DFT results

ordered ZnTe0.5S0.5 (space group I-42d, tetragonal); r2SCANh; net magnetic moment: 0.00 μB/atom